Simulation summary

compound & symmetry & case & functional & remark & result \\
\hline
HgCdF4 & No. 123 & - & DD-RSH-CAM with spin-orbit coupling & - & calculated band gap 6.22 eV \\
chalcopyrite InAlAs2 & - & - & HSE06 & - & calculated band gap 1.64 eV \\
V19Te16 & Pm & - & r2SCAN+rVV10 & - & crystal density 6.47 g/cm^3; energy relative to the most stable decomposition products 36 meV per atom; energy of cohesion 4.37 eV per atom; N(EF) 0.14 per eV per atom \\
RbCdCl3 & No. 62 & (121) slab & r2SCAN+rVV10 & perhaps lowered by a distortion & surface energy γ 0.36 J/m^2 \\
SrLa2W2ReN9 & No. 2 & - & r²SCAN & - & net magnetic moment μ 0.00 μB per atom \\
CaY2O4 & No. 62 & - & G0W0 from r2SCAN & - & calculated G₀W₀ quasiparticle band gap 6.14 eV \\
BiGaHf2Ti4O16 & No. 3 & - & r2SCAN+rVV10 & - & shear modulus 75 GPa; Young's modulus 197 GPa \\
Cs3Ga13As10 & No. 148 & - & HSE06 & - & calculated lowest direct bandgap 0.76 eV \\
Ti2O2N & No. 164 & (0001) slab & r²SCAN & - & surface energy γ 0.06 J/m^2 \\
Zn7AuTa16O48 & No. 12 & (100) slab & r²SCAN & - & surface energy γ 1.12 J/m^2 \\
IrTaO4 & No. 109 & - & HSE06 & - & calculated lowest direct bandgap 2.52 eV; calculated band gap with SOC 2.35 eV \\
MnGa2O4 & No. 148 & - & r2SCAN+U & - & crystal density 4.45 g/cm^3; energy relative to the most stable decomposition products 50 meV per atom \\
NiFe4Te4 & Pmm2 & - & r²SCAN & - & ΔEf -0.08 eV per atom \\
Tl2S & No. 194 & - & r2SCAN+rVV10 & - & shear modulus 9 GPa; Young's modulus 24 GPa \\
SrPdSi & No. 198 & - & r²SCAN & - & ΔEf -0.81 eV per atom \\
MgRh3Ge2 & No. 62 & (001) slab & r²SCAN & - & r2SCAN energy change on adsorption of H2O without dissociation -0.76 eV \\